First-principles data

Ge2Hf2NiPt [R3m, rhombohedral] | TPSS | enthalpy of formation: -0.81 eV atom⁻¹
Ti3Te5Se [R3] | rVV10 | enthalpy of formation: -0.72 eV atom⁻¹